Sr3ScAs3 (Pnma); r2SCAN+rVV10 shifted to the HSE06 gap; refractive index n$_{a}$ at 589 nm 3.59; refractive index for 589 nm light polarised parallel to the b-axis 3.39; refractive index at 589 nm for light polarized along c 3.62
vanadium sesquioxide (V$_{2}$O$_{3}$) (P2$_{1}$/c); r2SCAN+U shifted to the HSE06 gap; n at 589 nm along the indicatrix axis 30° from the crystallographic c axis 2.52; refractive index for 589 nm light polarised parallel to the b-axis 2.64; n (λ = 589 nm, E at 12° to a) 2.96
CsCuFe$_{2}$Cl$_{8}$ (C2/m); r2SCAN+U+rVV10 shifted to the HSE06 gap; refractive index for 589 nm light polarised parallel to the b-axis 1.41; n at 589 nm along the indicatrix axis 22° from the crystallographic c axis 1.87; n (λ = 589 nm, E at 44° to a) 2.07
CuNpO$_{2}$(TeO$_{3}$)$_{2}$ (P-1); r2SCAN+rVV10 shifted to the HSE06 gap; n (λ = 589 nm, E at 17° to a) 2.09; principal refractive index at 589 nm (21° from b) 2.28; n at 589 nm along the indicatrix axis 13° from the crystallographic c axis 2.42